{"compound": "Ca2AlTaO6", "space_group": "P21/c", "system": "at 300 K", "method": "r2SCAN meta-GGA", "κ_lat [W m⁻¹ K⁻¹]": 6.5, "isotope-pure lattice thermal conductivity (LTC) [W m⁻¹ K⁻¹]": 6.5, "polycrystalline lattice thermal conductivity (100 nm grain size) [W m⁻¹ K⁻¹]": 4.6, "thermal diffusivity α (lattice only) [mm²/s]": 2.3, "volumetric heat capacity at constant volume [MJ/(m³ K)]": 2.83, "anharmonic linewidth/frequency (heat-capacity-weighted, %)": 1.8}